{"formula": "ScInO₂Cl₂", "sg": "Pmm2, No. 25", "xc": "r2SCAN+rVV10", "density-of-states mass md* for holes [m_0]": 2.0, "effective density of states in the valence band at 300 K [cm^-3]": 7.2e+19, "splitting of the top two valence bands [eV]": 0.57}
{"formula": "PdPTe", "sg": "Pbcn, No. 60", "xc": "r2SCAN+rVV10", "density-of-states mass md* for holes [m_0]": 2.4, "effective density of states in the valence band at 300 K [cm^-3]": 9.5e+19, "splitting of the top two valence bands [eV]": 0.04}
{"formula": "PbCdOF₂", "sg": "Cmcm, No. 63", "xc": "r2SCAN+rVV10", "density-of-states mass md* for holes [m_0]": 2.2, "effective density of states in the valence band at 300 K [cm^-3]": 8.2e+19, "splitting of the top two valence bands [eV]": 0.22}
{"formula": "SnO", "sg": "Pmn2₁, No. 31", "xc": "r2SCAN+rVV10", "density-of-states mass md* for holes [m_0]": 1.7, "effective density of states in the valence band at 300 K [cm^-3]": 5.6e+19, "splitting of the top two valence bands [eV]": 2.21}
{"formula": "LaI₂Cl", "sg": "Cmcm, No. 63", "xc": "r2SCAN+rVV10", "density-of-states mass md* for holes [m_0]": 4.1, "effective density of states in the valence band at 300 K [cm^-3]": 2.1e+20, "splitting of the top two valence bands [eV]": 0.04}
{"formula": "MgSb₂F₁₂", "sg": "P1̄, No. 2", "xc": "r2SCAN+rVV10", "density-of-states mass md* for holes [m_0]": 16, "effective density of states in the valence band at 300 K [cm^-3]": 1.7e+21, "splitting of the top two valence bands [eV]": 0.01}
{"formula": "IrWSe₄", "sg": "Cm, No. 8", "xc": "r2SCAN+rVV10", "density-of-states mass md* for holes [m_0]": 2.8, "effective density of states in the valence band at 300 K [cm^-3]": 1.2e+20, "VB1–VB2 splitting in the spin channel of the VBM [eV]": 0.78}
{"formula": "Bi₄(P₂S₆)₃", "sg": "P2₁/c, No. 14", "xc": "r2SCAN+rVV10", "density-of-states mass md* for holes [m_0]": 1.7, "effective density of states in the valence band at 300 K [cm^-3]": 5.4e+19, "splitting of the top two valence bands [eV]": 0.00}